{"formula": "regular arsenic-arsenic bond near the interface of Al2O3 with the arsenic-terminated (001) face of GaAs", "case": "1.5 Å into the GaAs from interface 2, the lower As-terminated (001) face of GaAs against Al2O3, at a site bonded to 1 Al + 1 As + 2 Ga, Fermi level at the VBM of GaAs", "xc": "HISS", "remark": "one site in one model; a charge may be bound only by the small cell; not checked against measurements", "relative formation energy at q = -1, referenced to the neutral site as built [eV]": 1.51}